| crystal | system | theory | remark | shortest bond length Cl-Cu (to the surface) [Å] | longest bond length Cl-Cu (to the surface) [Å] | height above the adsorbate-free surface's top heavy atom [Å] |
|---|---|---|---|---|---|---|
| bare Cu(111) slab | Cl atom (bonded to 3 Cu of the surface) of reacted ZnCl2 (split into ClZn (on Cu) and Cl (on Cu)), at a coverage of 1.14/nm² | r2SCAN+rVV10 | other products may be lower | 2.34 | 2.36 | 1.8 |